Simulation summary

## HgCdSeS (R3m), neutral Se vacancy
r2SCAN+rVV10 results
change in net magnetic moment per vacancy: 0.00 μB